ordered InSe0.5S0.5 (Pmn21), ultrathin sheet, 3 ML | LDA | electron affinity 5.05 eV
Lu2ZrO5, (001) film, about 11 Å thick (on the ordered crystal's own axes), with Sc for the outermost Lu | PBEsol | electron affinity 1.70 eV
rock-salt PbTe (Fm-3m), (110) surface, 13.7 Å film | r2SCAN+rVV10 | electron affinity 3.88 eV [measured: PbTe (Fm-3m): electron affinity = 4.6 eV]
(11-20)-oriented MgPbSe2 surface (R3m), slab thickness = 10.0 Å | r2SCAN | electron affinity 3.00 eV
InGa4As5 (Cm), (010) surface, 8.1 Å film | r2SCAN | electron affinity 3.86 eV
CaPS3, neutral S-on-P antisite (SP) in a sheet, 40-atom simulation cell | r2SCAN (remark: doubtful) | electron affinity 4.76 eV
(110)-oriented wurtzite-derived Mg2SbN3 surface, slab thickness = 5.1 Å | PBEsol | electron affinity 4.43 eV
(11-20)-oriented ordered Ga0.5Al0.5P0.75As0.25 surface (P3m1), slab thickness = 5.8 Å | PBEsol | electron affinity 4.61 eV
Sb6S4Se2Te3, ultrathin sheet | GAM (remark: doubtful) | electron affinity 4.05 eV
(101)-oriented ordered Rb2S0.5Se0.5 surface (P4/mmm), slab thickness = 4.5 Å | MS0 | electron affinity 0.93 eV
HgAsP, (11-20) film, about 9 Å thick (on the ordered crystal's own axes), with Bi for the outermost P | HSE06 | electron affinity 4.06 eV
(010)-oriented Ga3Al3Sb2PAs3 surface (Cm), slab thickness = 6.1 Å | PBEsol+D3 | electron affinity 4.77 eV